Simulation summary

When InGaZnO4 (R-3m) is measured, the density is 6.1 g/cm³ (single crystal, epitaxial film, X-ray reflectivity). At the DFT (PBE) level, rhombohedral InGaZnO₄ (IGZO) (space group R3m) (+1.6% equibiaxial strain in (0001)) shows a lattice parameter along the a axis of 3.414 angstrom, a unit-cell parameter c of 25.75 angstrom, a theoretical density of 6.014 g/cm^3, a mean nearest-neighbour distance of 2.017 angstrom, a shortest In nearest-neighbour distance of 2.231 angstrom and a distance from indium to the furthest atom in its first coordination sphere of 2.239 angstrom.